With PET-OMat-S (machine-learned potential), we obtain for Ti3W3Ru7 [R3m] (+2.4% biaxial strain in the (0001) plane, other dimensions held) a strain-induced change in total energy of 26.46 meV/atom and a mean in-plane stress σ∥ (positive = tensile) of 11.01 GPa. With PET-OMat-S (machine-learned potential), we obtain for Ru3IrCo3 [P3m1] (-3% uniaxial strain along [0001]) a strain-induced change in total energy of 14.44 meV/atom and a uniaxial stress (+ tensile, − compressive) of -12.14 GPa. With SevenNet-0 (machine-learned potential), we obtain for GaAlP2 [Cm] (-0.75% uniaxial strain along [010]) a strain-induced change in total energy of 0.289 meV/atom and a uniaxial stress (+ tensile, − compressive) of -0.602 GPa. Calculations on a nanosheet of MoSTe (-2% biaxial strain in its plane) with PBE yield a strain-induced change in total energy of 11.51 meV/atom and an average in-plane stress (tensile positive) of -2.813 N/m.